We ran LDA on the neutral Zn vacancy (site 3 of 3) in Hf6CuZn5 (space group C2/m) (24-atom host supercell, chemical potentials taken from the elemental phases) (remark: doubtful: it includes the strain energy of another functional's geometry) and found that its defect formation enthalpy ΔH_f is 2.1 eV.